Computed values

RPA@r2SCAN gives AgHSe (space group Cc, no. 9) (remark: doubtful: it includes the strain energy of another functional's geometry) a ΔHf of -0.03 eV per atom.